At the ωB97X-D3(BJ) level, the gas-phase protolysis SiBr4 + CH3SH → SiBr3SCH3 + HBr shows a Si-S distance (new bond, first product) of 2.09 Å, a Mayer bond order of the new Si-S bond in the first product of 1.27, a q_Hirshfeld(Si) in product 1 of 0.25 e, a new H–Br bond length in the second product of 1.42 Å and a Mayer bond order (MBO) of the newly formed H–Br bond in the second product of 0.99.